DFT results

When antisite S on the Zn sublattice (S$_{Zn}$) in HgS$_{2}$Zn (P-4m2, tetragonal) is calculated with r²SCAN with HSE06 band edges, the number of unpaired electrons in the +2 charge state is 0.00, the number of unpaired electrons in the +1 charge state is 1, the number of unpaired electrons in the 0 charge state is 0.00, the number of unpaired electrons in the -1 charge state is 1 and the number of unpaired electrons in the -2 charge state is 0.00.
When a K atom occupying a Ba lattice site (K$_{Ba}$) in BaO$_{3}$Si (R-3m, rhombohedral) (direct coordinates 0 0 0.21, Wyckoff symbol 6c) is calculated with r²SCAN with HSE06 band edges (remark: further charges may be stable), the number of unpaired electrons in the 0 charge state is 1 and the number of unpaired electrons in the -1 charge state is 0.00.
When a Mg vacancy (V$_{Mg}$) in LaMg$_{2}$N$_{4}$Nb (Pmn2$_{1}$, orthorhombic) is calculated with r²SCAN with HSE06 band edges, the number of unpaired electrons in the +3 charge state is 1 and the number of unpaired electrons in the -2 charge state is 0.00.
We ran r²SCAN with HSE06 band edges on a N vacancy (V$_{N}$) in MgN$_{2}$Sn (Pna2$_{1}$, orthorhombic) (position 4a, x/a = 0.09, y/b = 0.13, z/c = 0.38) and found that its number of unpaired electrons in the +2 charge state is 1, its number of unpaired electrons in the +1 charge state is 0.00 and its number of unpaired electrons in the 0 charge state is 1.
When antisite Se on the As sublattice (Se$_{As}$) in As$_{2}$S$_{2}$Se (P2$_{1}$/c, monoclinic) (4e site (0.05, 0.13, 0.28)) is calculated with r²SCAN+rVV10 with HSE06 band edges, the number of unpaired electrons in the +1 charge state is 0.00, the number of unpaired electrons in the 0 charge state is 1 and the number of unpaired electrons in the -1 charge state is 0.00.
We ran r²SCAN with HSE06 band edges on a Nb atom occupying a Hf lattice site (Nb$_{Hf}$) in Hf$_{3}$O$_{8}$Ti (P-1, triclinic) (2i Wyckoff site with reduced coordinates (0.22, 0.79, 0.77)) and found that its number of unpaired electrons in the +1 charge state is 0.00 and its number of unpaired electrons in the 0 charge state is 1.
When a N atom occupying a Te lattice site (N$_{Te}$) in HgMg$_{3}$Te$_{4}$ (P-43m, cubic) is calculated with r²SCAN+rVV10 with HSE06 band edges, the number of unpaired electrons in the +3 charge state is 0.00, the number of unpaired electrons in the +1 charge state is 0.00, the number of unpaired electrons in the 0 charge state is 1 and the number of unpaired electrons in the -1 charge state is 0.00.
We ran r²SCAN with HSE06 band edges on a Nb atom occupying a Ti lattice site (Nb$_{Ti}$) in O$_{4}$SnTi (I4$_{1}$md, tetragonal) (remark: further charges may be stable) and found that its number of unpaired electrons in the +1 charge state is 0.00 and its number of unpaired electrons in the 0 charge state is 1.
We ran r²SCAN with HSE06 band edges on a Mn atom occupying a Ca lattice site (Mn$_{Ca}$) in B1 CaS and found that its number of unpaired electrons in the +2 charge state is 3, its number of unpaired electrons in the +1 charge state is 4 and its number of unpaired electrons in the 0 charge state is 5.
We ran r²SCAN with HSE06 band edges on a Mg atom occupying a Hf lattice site (Mg$_{Hf}$) in monoclinic HfO$_{2}$ (remark: further charges may be stable) and found that its number of unpaired electrons in the 0 charge state is 0.00, its number of unpaired electrons in the -1 charge state is 1 and its number of unpaired electrons in the -2 charge state is 0.00.
We ran r²SCAN with HSE06 band edges on S on Zn's site in Zn4SeS3 (R3m) (site 3a at 0 0 0.5) (remark: further charges may be stable) and found that its number of unpaired electrons in the +1 charge state is 1, its number of unpaired electrons in the 0 charge state is 0.00, its number of unpaired electrons in the -1 charge state is 1 and its number of unpaired electrons in the -2 charge state is 0.00.
When a Mg vacancy (V$_{Mg}$) in CuGaMg$_{2}$S$_{4}$ (I-42m, tetragonal) is calculated with r²SCAN with HSE06 band edges (remark: further charges may be stable), the number of unpaired electrons in the -1 charge state is 1 and the number of unpaired electrons in the -2 charge state is 0.00.